PBEsol run on Ni7Ag2 (P-62m) finished: net moment = 0.45 μB per atom
LDA (VWN) run on tetragonal Mn2Fe5In intermetallic (I4/mmm) finished: net moment = 1.33 μB per atom
TPSS run on tetragonal Au2Mn intermetallic (I4/mmm) finished: net moment = 1.36 μB per atom [expt.: saturation moment per atom = 1.16 μB (in a saturating field, field-induced ferromagnetic state, above 20 kOe)]
LDA run on monoclinic Hf2VSe4Te2 (C2/m), at 6 GPa finished: net moment = 0.16 μB per atom
PBEsol run on tetragonal WCo3 intermetallic (P4/mmm) finished: net moment = 0.88 μB per atom
HSEsol run on tetragonal barium iron lead sulfide (Ba2FePbS6) (P4/mmm) finished: net moment = 0.36 μB per atom
N12 run on monoclinic lithium gallium manganese selenide (Li2GaMnSe4) (P2/m), spins alternating (100) planes finished: net moment = 0.00 μB per atom
MN15-L run on cubic Ti3Cr5 intermetallic (Im-3m), on the lattice of V3Cr5 (remark: doubtful) finished: net moment = 0.65 μB per atom
PBEsol run on hexagonal manganese arsenide (Mn3As) (P6322) (remark: not the ground state) finished: net moment = 1.44 μB per atom
HSE06 run on orthorhombic strontium copper fluoride (Sr2CuF6) (Cmce), +0.5% uniaxial strain along [100] finished: net moment = 0.11 μB per atom
PBE+U run on tetragonal copper palladium iron fluoride (CuPdFeF6) (P42nm) finished: net moment = 0.33 μB per atom
OFR2 run on tetragonal barium vanadium nickel phosphide (BaVNiP2) (I-4m2), -2% biaxial strain in the (001) plane finished: net moment = 0.21 μB per atom